{"compound": "monoclinic Rh31Mg32Si32P", "space_group": "Cm", "method": "r²SCAN", "ΔHf [eV/atom]": -0.7}
{"compound": "monoclinic GaIrLa2(100) surface", "space_group": "P21/m", "method": "r2SCAN+rVV10", "surface energy σ [J/m^2]": 1.0}
{"compound": "orthorhombic Zr3O3N2(110) surface", "space_group": "Cmcm", "method": "r²SCAN", "ionization potential [eV]": 5.5}
{"compound": "Tb3InS", "space_group": "Pnma", "method": "r2SCAN+rVV10", "remark": "4f moments left out", "largest local moment [Bohr magnetons]": 0.08, "magnetization [T]": 0.00, "abs((N_↑ − N_↓)/(N_↑ + N_↓)) at EF [%]": 0.00, "energy gain of the FM state over the most stable alternative spin configuration [meV per magnetic atom]": -16}
{"compound": "hexagonal Ti2SiN", "space_group": "P63/mmc", "system": "chlorine dissolved at low concentration", "method": "r²SCAN", "enthalpy of solution of Cl substituting for N [eV]": 2.16, "N-site substitutional solution enthalpy of Cl at solute saturation [eV]": 4.34, "ΔV per Cl-for-N substitution [Å3]": 11.2}
{"compound": "monoclinic CdCu2SiSe2S2(100) surface", "space_group": "C2", "method": "r²SCAN", "remark": "may be polar", "surface energy σ [J/m^2]": 1.0}
{"compound": "trigonal TiS2", "space_group": "P-3m1", "method": "r²SCAN", "elongation of the equilibrium crystal shape": 1, "largest {hkl} Wulff area fraction [%]": 82}
{"compound": "orthorhombic CuIrHo(001) surface", "space_group": "Imma", "method": "learned potential, on a structure that it relaxed and DFT didn't", "E_ads(H) from an ML potential on its own relaxed geometry without DFT relaxation [eV]": -0.86, "ML-potential ΔE_ads(OH) on the ML-relaxed, not DFT-relaxed, structure [eV]": -1.33, "adsorption energy difference (H minus OH) from a machine-learning interatomic potential at its own optimized geometry without DFT reoptimization [eV]": 0.47}